rev-vdW-DF2 gives the reaction RuO(Cp)* → RuO* + (Cp)* on Ru(10-11) (remark: DFT didn't follow the whole path) a Ru-C distance in the transition state (breaking bond) of 2.16 Å, a magnitude of the transition state's imaginary frequency (rigid slab) of 78 cm-1, a net Bader charge on the adsorbate in the transition state of -0.66 e and a zero-point correction to the forward barrier of -0.09 eV.